the reaction (CH3)2NNH2* → CH3N(CH2)NH2* + H* on Mo(110); optB88-vdW//rev-vdW-DF2 (remark: the same calculation in rev-vdW-DF2 missed its lab check); barrier height from the adsorbed reactant to the transition state 0.58 eV; E_TS − E(gas-phase reactant) -1.22 eV
oxygen-vacancy–nitrogen complex near the interface of an amorphous HfO2 film on amorphous InGa3Zn2O8, 5.8 Å into the amorphous HfO2 from interface 1; HSE06 (remark: one site in one model; a lower structure may be missing; not checked against measurements); N binding energy with E_F at the conduction band edge of a-InGa3Zn2O8 (free-atom reference, positive = bound) 2.54 eV